Computed values

| formula | system | method | remark | result |
|---|---|---|---|---|
| Al vacancy near the interface of Si<sub>3</sub>N<sub>4</sub> on polar Al<sub>0.25</sub>Ga<sub>0.75</sub>N surfaces | in Al<sub>0.25</sub>Ga<sub>0.75</sub>N, 3.9 Å from interface 2 (Al<sub>0.25</sub>Ga<sub>0.75</sub>N (000-1), N face, against Si<sub>3</sub>N<sub>4</sub>), 4 N neighbours | HSE06 hybrid DFT | one site in one model; a metastable level; the defect moves or rebonds away from this site; this method missed its lab check; includes rebonding | vertical charge transition level above the Al<sub>0.25</sub>Ga<sub>0.75</sub>N VBM (charge +3 → +2) 2.18 eV; Franck-Condon relaxation energy in charge state +2 after the vertical transition from +3 1.06 eV; mass-weighted structural difference between the equilibrium geometries in charge states +3 and +2 4.1 amu^½ Å |
| interstitial O near the Al<sub>2</sub>O<sub>3</sub>/Al<sub>0.25</sub>Ga<sub>0.75</sub>N(0001) interface | 5.9 Å into the Al0.25Ga0.75N from interface 1, the Ga face, (0001), of Al0.25Ga0.75N against Al2O3, bonded to 1 Al + 3 Ga at charge +2, bonded to 1 Al + 2 Ga at charge -2 | HSE06 hybrid DFT | one site in one model; a metastable level; this method missed its lab check; includes rebonding | vertical charge transition level above the Al<sub>0.25</sub>Ga<sub>0.75</sub>N VBM (charge -1 → 0) 0.74 eV; Franck-Condon relaxation energy in charge state 0 after the vertical transition from -1 2.79 eV; mass-weighted structural difference between the equilibrium geometries in charge states 0 and -1 9.4 amu^½ Å |